DFT results

optB88-vdW gives the barium silicide BaSi₂ in P6/mmm a DOS within ~0.2 eV of E_F of 0.588 states/eV per atom.
PBEsol predicts that the L12 Fe₃Ni (111) surface (slab thickness = 8.0 Å) (remark: doubtful) has a DOS within ~0.2 eV of E_F of 1.146 states/eV per atom, an electron spin polarization in an energy window around E_F of -60.74 % and a largest single-site spin moment (m_max) of 2.714 μB.
AM05 gives the (100) surface of Ni2Cu5 in C2/m (4.0 Å film) (remark: doubtful) a DOS within ~0.2 eV of E_F of 0.916 states/eV per atom.
PBE gives the ordered Ta₀.₅Nb₀.₅Se₄ (100) surface in P422 (slab thickness = 5.9 Å) a DOS within ~0.2 eV of E_F of 0.363 states/eV per atom.
r2SCAN gives ordered Sn₀.₅Ge₀.₅ in R-3m a DOS within ~0.2 eV of E_F of 0.154 states/eV per atom and a ⟨v_F⟩ of 4.894 10⁵ m/s.
PBEsol predicts that the intermetallic FeCo₂ (0001) surface in P-3m1 (slab thickness = 6.2 Å) has a DOS within ~0.2 eV of E_F of 1.140 states/eV per atom, an electron spin polarization in an energy window around E_F of -72.59 % and a largest single-site spin moment (m_max) of 2.576 μB.
PBEsol predicts that the (010) face of magnesium silver nitride MgAgN in Pnma (slab thickness = 5.4 Å) (remark: doubtful) has a DOS within ~0.2 eV of E_F of 0.276 states/eV per atom.
r2SCAN gives wilkmanite (Ni₃Se₄) in C2/m a DOS within ~0.2 eV of E_F of 0.553 states/eV per atom.
PBE gives the intermetallic Mn₂AuAl (110) surface in Pmmm (slab thickness = 9.0 Å) a DOS within ~0.2 eV of E_F of 0.840 states/eV per atom, an electron spin polarization in an energy window around E_F of -53.36 % and a largest single-site spin moment (m_max) of 3.413 μB.
r2SCAN predicts that the (110) surface of FeCoPd2 in Pmmm (8.8 Å film) has a DOS within ~0.2 eV of E_F of 0.700 states/eV per atom, an electron spin polarization in an energy window around E_F of -56.32 % and a largest single-site spin moment (m_max) of 3.334 μB.
PBEsol predicts that the ε-AuSn₂ (100) surface (slab thickness = 6.9 Å) has a DOS within ~0.2 eV of E_F of 0.476 states/eV per atom.
PBE predicts that the titanium niobium silicide TiNbSi₄ in Amm2 has a DOS within ~0.2 eV of E_F of 0.413 states/eV per atom.
AM05 predicts that intermetallic TiNbRu₂ in P4/mmm has a DOS within ~0.2 eV of E_F of 0.748 states/eV per atom and a ⟨v_F⟩ of 3.558 10⁵ m/s.
r2SCAN gives phi-AgIn2 in I4/mcm a DOS within ~0.2 eV of E_F of 0.395 states/eV per atom.
PBEsol predicts that the intermetallic CaHfIrZn (110) surface in F-43m (slab thickness = 7.0 Å) has a DOS within ~0.2 eV of E_F of 0.650 states/eV per atom.
PBE predicts that the rock-salt AlAs (001) surface (slab thickness = 10.5 Å) has a DOS within ~0.2 eV of E_F of 0.370 states/eV per atom.
AM05 gives Hg2STe in R3m a DOS within ~0.2 eV of E_F of 0.046 states/eV per atom.
r2SCAN predicts that the intermetallic WMn (010) surface in Cmm2 (slab thickness = 4.2 Å) has a DOS within ~0.2 eV of E_F of 0.995 states/eV per atom, an electron spin polarization in an energy window around E_F of -0.78 % and a largest single-site spin moment (m_max) of 3.285 μB.
PW91 predicts that intermetallic Ag₂NiSn in Pmn2₁ has a DOS within ~0.2 eV of E_F of 0.443 states/eV per atom.
revPBE gives the intermetallic ScHf₃ (0001) surface in P6₃/mmc (slab thickness = 5.0 Å) a DOS within ~0.2 eV of E_F of 1.772 states/eV per atom.
PBE gives the ZrCuSiAs (100) surface in P4/nmm (slab thickness = 9.1 Å) a DOS within ~0.2 eV of E_F of 0.401 states/eV per atom.
PBEsol+SOC predicts that a (0001) film of ThCd3 (about 10 Å thick) has a DOS within ~0.2 eV of E_F of 0.711 states/eV per atom.
PBEsol gives the ordered CuTe₀.₅Se₀.₅ (11-20) surface in P-6m2 (slab thickness = 10.1 Å) a DOS within ~0.2 eV of E_F of 0.608 states/eV per atom.
PBE+D3 predicts that intermetallic Ag₂CuIn in I-4m2 has a DOS within ~0.2 eV of E_F of 0.292 states/eV per atom and a ⟨v_F⟩ of 12.26 10⁵ m/s.
PBEsol predicts that the intermetallic ThTl₃ (111) surface in Pm-3m (slab thickness = 8.2 Å) has a DOS within ~0.2 eV of E_F of 0.897 states/eV per atom.
PBE gives the titanium hafnium niobium carbide TiHf₂NbC₄ in C2/m a DOS within ~0.2 eV of E_F of 0.230 states/eV per atom.
PBE gives the (110) surface of PtNiAl2 in Pmmm (10.6 Å film) (remark: doubtful) a DOS within ~0.2 eV of E_F of 0.421 states/eV per atom.
r2SCAN+rVV10 gives the (010) face of zirconium molybdenum carbide Zr₃MoC₄ in C2/m (slab thickness = 4.9 Å) a DOS within ~0.2 eV of E_F of 0.389 states/eV per atom.
PBEsol gives a (001)-oriented film of tantalum silicide TaSi₂ (approximately 8 Å thick, with Al on the outermost Si sites) a DOS within ~0.2 eV of E_F of 0.274 states/eV per atom.
PBEsol gives the FeB-type HfSi (100) surface (slab thickness = 13.8 Å) a DOS within ~0.2 eV of E_F of 0.438 states/eV per atom.
PBE predicts that the intermetallic TiPd₂Zn (110) surface in P4/mmm (slab thickness = 6.8 Å) has a DOS within ~0.2 eV of E_F of 0.876 states/eV per atom.
LDA gives ordered Si₀.₅Ge₀.₂₅Sn₀.₂₅ in P3m1 (remark: doubtful) a DOS within ~0.2 eV of E_F of 0.047 states/eV per atom.